PBE against the same mixture predicts that tetragonal RbCrF3 perovskite (I4/mcm) (compare: mixture) has a ΔE_PBE vs. competing-phase mixture of 111 meV atom⁻¹. PBE against the same mixture gives Ba3Y2UO9 (P63/mmc) (compare: mixture) a ΔE_PBE vs. competing-phase mixture of 69 meV atom⁻¹. PBE against the same mixture predicts that RbCu2Br3 (Cmcm) (compare: mixture) has a ΔE_PBE vs. competing-phase mixture of 3 meV atom⁻¹. PBE against the same mixture predicts that BaBiAlS4 (P21/c) (compare: mixture) has a ΔE_PBE vs. competing-phase mixture of 44 meV atom⁻¹. PBE against the same mixture predicts that Pt2GaI7 (I41) (compare: mixture) has a ΔE_PBE vs. competing-phase mixture of 51 meV atom⁻¹. PBE against the same mixture predicts that Tl2Cu2SnS4 (Ibam) (compare: mixture) has a ΔE_PBE vs. competing-phase mixture of 43 meV atom⁻¹. PBE against the same mixture gives NaLa2PS2 (P-3m1) (compare: mixture) a ΔE_PBE vs. competing-phase mixture of 3 meV atom⁻¹. PBE against the same mixture predicts that GdGaAl (P-6m2) (compare: mixture) has a ΔE_PBE vs. competing-phase mixture of 21 meV atom⁻¹. PBE against the same mixture predicts that Pd3PbBiS2 (R-3m) (compare: mixture) has a ΔE_PBE vs. competing-phase mixture of 18 meV atom⁻¹. PBE against the same mixture predicts that MgRh2H6 (I4/mmm) (compare: mixture) has a ΔE_PBE vs. competing-phase mixture of 87 meV atom⁻¹. PBE against the same mixture gives Rb2SrHfO4 (P2/c) (compare: mixture) a ΔE_PBE vs. competing-phase mixture of 37 meV atom⁻¹. PBE against the same mixture predicts that Li2Pd2Sn (R3m) (compare: mixture) has a ΔE_PBE vs. competing-phase mixture of 17 meV atom⁻¹. PBE against the same mixture gives BiCuSeCl2 (Pnma) (compare: mixture) a ΔE_PBE vs. competing-phase mixture of 48 meV atom⁻¹. PBE against the same mixture gives CsAc2CuSe4 (Cmcm) (compare: mixture) a ΔE_PBE vs. competing-phase mixture of -2 meV atom⁻¹. PBE against the same mixture predicts that MnNiSn (F-43m) (compare: mixture) has a ΔE_PBE vs. competing-phase mixture of 59 meV atom⁻¹. PBE against the same mixture predicts that CaPt(CN)2 (Amm2) (compare: mixture) has a ΔE_PBE vs. competing-phase mixture of 224 meV atom⁻¹.